Computed values

Crystal; Symmetry; Case; Functional; Remark; Result
Cu3O2; R-3m; (11-20) face, terminated by a half-occupied layer of Cu, with CuO2 beneath; r2SCAN meta-GGA; -; surface energy γ 0.33 J/m^2
beta-yttrium trifluoride; -; (010) face, F-terminated, with YF beneath, from the bulk band edges; r2SCAN meta-GGA; -; conduction band minimum below the vacuum level 0.99 eV
Mg3SSe2; Cc; Li_Mg, Wyckoff position 4a at (0.02, 0.42, 0.01), chemical potentials most favourable to the defect; r2SCAN+rVV10 with HSE06 band edges; further charges may be stable; "formation energy (charge 0, Fermi level at VBM) 0.95 eV; formation energy (charge -1, Fermi level at VBM) 2.28 eV"
Ba2O6SrW; C2/m; -; r2SCAN with HSE06 band edges; only lower bounds; "p-type limit of EF − EV 1.80 eV; n-type Fermi-level limit below the conduction band edge -0.17 eV"